{"formula": "thermal ALD of CoSi on Co/Si-terminated CoSi(100) from Co(Me-amd)2, then SiH4, then H2", "case": "doses: 10 Pa for 2 s then 100 Pa for 10 s then 100 Pa for 10 s, with 5 s purges, Me-amd: N,N'-dimethylacetamidinate", "xc": "a mean-field microkinetic model on r²SCAN+rVV10//rev-vdW-DF2 (worse than guessing on published processes)", "remark": "this model missed its lab check; growth from the precursor alone may be false; the precursor already loosens a ligand as it lands; the model has no sink for the precursor's carbon, so any that stays limits growth; the precursor may be bound too weakly, as this method favours another spin; the slab's lower magnetic state isn't used; unlimited, CVD-like growth from an endless supply of gas, off the film's composition, with solid C favoured", "net areal density of Co atoms added per cycle at 300 °C [atoms/nm²]": 310, "net areal density of Si atoms added per cycle at 300 °C [atoms/nm²]": 620, "net areal density of Co atoms added per cycle at 400 °C [atoms/nm²]": 5100, "net areal density of Si atoms added per cycle at 400 °C [atoms/nm²]": 10000}
{"formula": "thermal ALD of CoSi2 on Si-terminated CoSi2(111) from Co(EtCp)2, then SiH4", "case": "doses: 10 Pa for 2 s then 100 Pa for 10 s, with 5 s purges", "xc": "a mean-field microkinetic model on RPBE//rev-vdW-DF2 (worse than guessing on published processes)", "remark": "this model missed its lab check; growth from the precursor alone may be false; the model has no sink for the precursor's carbon, so any that stays limits growth; no growth of CoSi2; that may be false, as this functional puts deposition too far uphill; not yet steady", "net areal density of Co atoms added per cycle at 100 °C [atoms/nm²]": 0.00, "net areal density of Si atoms added per cycle at 100 °C [atoms/nm²]": 0.00}